Computed values

amorphous phase of InGaZnO₄ (270 K/ps quench), Zn atom (bonded to 6 O; to 4 O without the defect; 3.46 Å from the defect) at an O vacancy (charge +2; the missing O was bonded to 1 In, 1 Ga and 2 Zn; nearest metals Ga at 2.2 Å, In at 2.4 Å, Zn at 2.7 Å, Zn at 2.9 Å and Ga at 3.3 Å) by DFT (r2SCAN) (remark: such values missed their lab check; a learned potential made the glass) -> quadrupole coupling C_Q of ⁶⁷Zn -18.9 MHz, field-gradient asymmetry η 0.35